Calculated properties

α-cristobalite SiO2(101) with 4.9 single silanols per nm², band of the rock of CH3 bonded to C (mixed with the C-C stretch of CH3 bonded to C; the 3rd highest in wavenumber of 5 such; 6 modes per cell) at the reacting site after the step O-H* + Hf(OiPr)4 → O-Hf(OiPr)3* + iPrOH, 1.6 nm² cell
functional: PBEsol
remark: not checked against measurements; another conformer than in r2SCAN+rVV10; the product may have lower forms
infrared intensity (per cell, field normal to the surface): 10 km/mol